Computed values

Within DD-r2SCAN, the Si_C–O_i center in 4H-silicon carbide [P63mc] (C_k site, net magnetic moment 1 μB when the charge is +1 and 0 μB when it is 0) (remark: one charge is never the lowest (negative U); such values missed their lab check) is found to have an emission FWHM at 0 K for electron capture in charge state +1 of 0.47 eV and a full width at half maximum of the emission band at 0 K for hole capture at charge 0 of 0.36 eV.